| formula | symmetry | method | compression modulus [GPa] |
|---|---|---|---|
| Li2CdSnS3Se | Cm, #8 | PET-MAD-S 1.6 (machine-learned potential) | 40 |
| Al6PAs5 | P-4m2, #115 | GFN1-xTB (tight binding) | 68 |
| HfZrPt2S8 | C2/m, #12 | rVV10 | 45 |
| NiBiIn4 | P4/mmm, #123 | HSE06 | 57 |
| NbS2IBr | P-1, #2 | rVV10 | 25 |
| half-Heusler NbIrGe | - | optB88-vdW | 186 |
| MoV4 | I4/m | PBEsol | 211 |
| ZrSn2C3 | Imm2, #44 | PET-OMat-S (machine-learned potential) | 126 |